Calculated properties

Pd2TiMg in Fm-3m, no. 225, using the MgHfPd2 cell parameters / r²SCAN / mean distance to the nearest neighbour 2.805 Å / mean distance from the Ti site to its 8 nearest neighbours 2.805 Å
Ge3Si2C in I-4m2, no. 119, +1% biaxial strain parallel to (001), zero out-of-plane strain / r²SCAN / mean distance to the nearest neighbour 2.255 Å / shortest distance from C to its first shell of neighbours 2.155 Å / longest distance from C to its first shell of neighbours 2.155 Å